Calculated properties

crystal  symmetry  case  theory  remark  result
Y- and F-doped o-ZrO₂ (Pca2₁), Y on 3.12% of cation sites and F on 1.56% of anion sites  -  zero stress, single Zr₃₁YO₆₃F SQS, single domain, axis 1 ∥ long axis, axis 3 ∥ P (fluorite reference)  r²SCAN+rVV10  -  clamped-ion piezoelectric constant e33 0.64 C/m2; relaxed-ion minus clamped-ion piezoelectric constant e33 -2.25 C/m2; elastic stiffness coefficient C33, clamped-ion contribution 417 GPa
adsorbed NH₃ on Mo(110) with preadsorbed NH at 7.1 per nm²  -  periodic surface cell of 1.12 square nanometres  rev-vdW-DF2  the layer rearranges into a lower form than its reference; the search may have missed a lower arrangement of the layer  net Bader charge of the adsorbate 0.01 e; work function change upon adsorption, ΔΦ -0.48 eV; highest adsorbate normal-mode frequency (harmonic approximation) 3406 cm^-1
reaction NiCp(NO)* → Ni(NO)* + (Cp)* on Si-terminated NiSi2(111)  -  -  r²SCAN+rVV10//rev-vdW-DF2  this method puts whole depositions too far uphill  reaction energy with each species adsorbed separately 0.13 eV
amorphous SiO2 with 4.1 OH per nm²  -  band of the skeletal bend at Si bonded to C and three O (mixed with the antisymmetric Si-O stretch of O bonded to C and Si; one mode per cell) at the reacting site after the step O-H* + Si(nPr)(OMe)3 → O-Si(nPr)(OMe)2* + MeOH, 1.5 nm² cell  r²SCAN+rVV10  one small patch, and a learned potential made the glass; the product may have lower forms  participation of the named motion in the band 29 %
amorphous Al₂O₃ with 7.2 OH/nm²  -  MoO2Br2 adsorbed on a full inhibitor layer of (dimethylamino)trimethylsilane (bound by SiMe3(NMe2) + H* → SiC3H9* + C2H7N; 2.7 per nm²), less one molecule per cell,, 1.11 nm² periodic slab model  optB88-vdW//r²SCAN+rVV10  not checked against measurements; one patch of a glass that a learned potential made; the slab has a lower form  molecular E_ads, negative for exothermic adsorption -1.47 eV
ZrO₂  #29  Ni_Zr center  HSE06  a further charge may be stable; this method missed its lab check  highest stable charge q 2 e
gaseous EtPO3H2  -  name: ethylphosphonic acid  binary-encounter-Bethe (BEB) theory on Hartree-Fock orbitals with an ωB97M-V threshold  not checked against measurements  k_iz (Maxwellian, T_e = 2 eV) 1e-16 m³/s; k_iz (Maxwellian, T_e = 3 eV) 1.2e-15 m³/s; k_iz (Maxwellian, T_e = 5 eV) 1e-14 m³/s; k_iz (Maxwellian, T_e = 10 eV) 6.6e-14 m³/s
SrAu₂Si₂  #139  geometry optimized at the r²SCAN level  HSE06 + Boltzmann transport with a constant mean free path  the same calculation in r2SCAN missed its lab check  apparent carrier density 1/(e·abs(⟨R_H⟩)) at 295 K 59.4 ×10²² cm⁻³; carrier Hall mobility normalised to a mean free path of 1 nm at 295 K 0.0712 cm² V⁻¹ s⁻¹